First-principles data

* CH₃N(CH₃)CHO + O → CH₃N(CH₃)CO + OH reaction with all species adsorbed on Cu(111): harmonic transition-state theory on RPBE//rev-vdW-DF2 base-10 logarithm of the per-site forward rate constant in s⁻¹ at 200 °C and unit coverages 5.0, base-10 logarithm of the per-site forward rate constant in s⁻¹ at 300 °C and unit coverages 6.3, base-10 logarithm of the per-site forward rate constant in s⁻¹ at 400 °C and unit coverages 7.3, log10 of the reverse rate constant in s⁻¹ at 300 °C, per site at unit coverages 5.4
* reaction CoO(iPr-amd)* → Co(iPr-amd)* + O* on Co(0001), iPr-amd: N,N'-diisopropylacetamidinate: harmonic transition-state theory on r2SCAN+rVV10//rev-vdW-DF2 (remark: the same calculation in rev-vdW-DF2 missed its lab check on barriers; the saddle has no imaginary mode on a rigid slab; its magnetic state may differ from rev-vdW-DF2's; the barrier may be far too high, as the path may not begin at the reactant's lowest pose) lg(k_fwd/s⁻¹) at 200 °C 0.1, lg(k_fwd/s⁻¹) at 300 °C 2.3, lg(k_fwd/s⁻¹) at 400 °C 3.8, log10 of the reverse rate constant in s⁻¹ at 300 °C, per site at unit coverages 6.8